When K2LiAs (R3m, rhombohedral) is calculated with PBEsol, the volume per atom is 29.9 Å³ per atom. When V3Mo2 (I4/mmm, tetragonal) is calculated with r²SCAN, the volume per atom is 14.1 Å³ per atom. When Sr2Sb2O2S3 (C2/m, monoclinic) (+2.4% isotropic strain within the (001) plane) is calculated with BEEF-vdW, the volume per atom is 23.6 Å³ per atom. When TaS (P63/mmc) is calculated with r²SCAN, the volume per atom is 15.3 Å³ per atom.